DFT results

compound  symmetry  functional  volume per atom [A^3/atom]
Al5Co2Ni2Pt  P4/mmm, #123  MACE-MPA-0 (machine-learned potential)  12.3
F3In2O3TlW  R3, #146  r²SCAN  17.8